Simulation summary

optB88-vdW gives RuIrCo [#156] (8 GPa) a total magnetic moment per atom of 0.4 μB per atom.

DFT-HSE06 gives BAl6P2As5 [Imm2] a theoretical bandgap energy of 1.5 eV.

DFT-PBEsol predicts that Na2GeBr3Cl2I [#8] has a volume of 29 Å^3/atom.

Experiment gives HfCo2 (Fd-3m) a C11 of 256 GPa. PET-OMat-S (machine-learned potential) predicts that C15 HfCo2 [Fd-3m] has a GH of 72.08 GPa, a modulus of elasticity (Hill average) of 189.3 GPa, a C11 of 251.2 GPa, a C12 of 128.1 GPa, a C44 of 80.11 GPa and a νH of 0.313.

TASK predicts that In3Al2N2As3 [#160] has a mean density of states in a window of roughly ±0.2 eV centred on EF of 0.061 states/eV per atom.

DFT-HSE06 predicts that Pd3AuIn5Sn3 [#8] (in the unit cell of Cu3AuIn5Sn3) has a mean density of states in a window of roughly ±0.4 eV centred on EF of 0.298 states/eV per atom.

r2SCAN+D3(BJ) predicts that Mo3VS2Se6 [#6] ((001) in-plane biaxial strain of -1.2%) has a volume of 19 Å^3/atom.

HSE06+D3(BJ) gives C10H11NTe [#2] (4 GPa) an effective mass of electrons of 2.15 m₀.